DFT results

Crystal; Symmetry; Case; Theory; Remark; Result
GaInCuAgTe4 (102); I-4; -; r2SCAN+rVV10; -; surface energy σ 0.47 J/m^2
Hf2SiAs3; P-4m2; -; r2SCAN+rVV10; -; "shear modulus G 64 GPa; tensile modulus 165 GPa"
ZrCe2N3; Immm; -; r²SCAN; 85% if the elements aren't told apart; percentage of total facet area from the dominant form in the equilibrium morphology 50 %
Zr2CoCuSn2; P-4m2; -; GGA-PBEsol; -; incompressibility 128 GPa
InAcCa (11-24); P63/mmc; -; GGA-PBEsol; -; WF 3.06 eV
InHgPSe (11-20); R3m; -; band alignment in G0W0 (on r2SCAN's bands); -; "G0W0 ionization potential 5.97 eV; depth of the G0W0 conduction band minimum below the vacuum level at the most stable surface 5.38 eV"
VSc3O; P4/mmm; -; r²SCAN; -; "elongation ratio of the Wulff shape 1.03; flatness of the equilibrium crystal habit 1; average surface energy γ_avg of the Wulff particle 1.406 J/m^2; formation energy ΔEf for a 5 nm crystallite -1.024 eV/atom; sphericity of the Wulff shape 0.95"
K2O2; Cmce; start: r²SCAN; G₀W₀@r2SCAN; -; "minimum direct band gap Eg (G0W0 on r2SCAN) 5.56 eV; direct QP gap minus fundamental QP gap (G_0W_0 from r2SCAN) 0.16 eV"
ordered Sn0.75Ge0.25O2; Immm; -; rev-vdW-DF2; -; volume 11.7 Å^3/atom
GaPtO4; Cmmm; -; r²SCAN; -; "density ρ 8.66 g/cm3; energy above the convex hull of competing phases 51 meV atom⁻¹; atomization energy per atom 4.45 eV/atom; electronic density of states at the Fermi level N(EF) 0.41 per eV per atom"
WTiNiO6; P42nm; element: O; r2SCAN+U; -; surface V_O formation energy 0.73 eV
Sr5Si3 (102); I4/mcm; -; r²SCAN; -; WF 2.67 eV